Calculated properties

Within r2SCAN, tetragonal Cr2RuIr9 (P4/mmm) is found to have a theoretical SOC-corrected band gap of 0.00 eV. La4AuPTe2 (P2/m) was studied in r2SCAN+rVV10, where its theoretical SOC-corrected band gap equals 0.00 eV. Within r2SCAN+rVV10, tetragonal La5RhTe4 (I4/mmm) is found to have a theoretical SOC-corrected band gap of 0.00 eV. Within r2SCAN, Ba4Au3Sn (Pmm2) is found to have a theoretical SOC-corrected band gap of 0.00 eV. Within r2SCAN, orthorhombic Fe2Pt3 (Fdd2) is found to have a theoretical SOC-corrected band gap of 0.00 eV. Within r2SCAN+rVV10, rhombohedral Y2SiTe (R3m) is found to have a theoretical SOC-corrected band gap of 0.00 eV. hexagonal CaAuP (P63/mmc) was studied in HSE06, where its theoretical SOC-corrected band gap equals 0.00 eV. trigonal Au6GeBi2 (P-3m1) was studied in HSE06, where its theoretical SOC-corrected band gap equals 0.00 eV. Within r2SCAN, orthorhombic PdPt4Au2 (Cmmm) is found to have a theoretical SOC-corrected band gap of 0.00 eV. Ba2AgAu3As4 (P-4m2) was studied in HSE06, where its theoretical SOC-corrected band gap equals 0.00 eV. Within HSE06, tetragonal Ca2Pd3PtSb4 (P-4m2) is found to have a theoretical SOC-corrected band gap of 0.00 eV. orthorhombic InSn4Se5 (Immm) was studied in r2SCAN+rVV10, where its theoretical SOC-corrected band gap equals 0.00 eV. tetragonal Sc2CuAu (P4/mmm) was studied in r2SCAN, where its theoretical SOC-corrected band gap equals 0.00 eV. tetragonal Ta3NbW2 (P4/mmm) was studied in r2SCAN, where its theoretical SOC-corrected band gap equals 0.00 eV. Within HSE06, Sb10Se3 (R-3m) is found to have a theoretical SOC-corrected band gap of 0.00 eV. tetragonal La2Ir4GaP3 (P-4m2) was studied in r2SCAN, where its theoretical SOC-corrected band gap equals 0.00 eV.